First-principles data

Heusler TaRu2Al (Fm-3m) by PET-MAD-S 1.6 (machine-learned potential) => cell volume per atom 15 Å3/atom
KCuH3 (I4/mcm) by r2SCAN meta-GGA => cell volume per atom 12 Å3/atom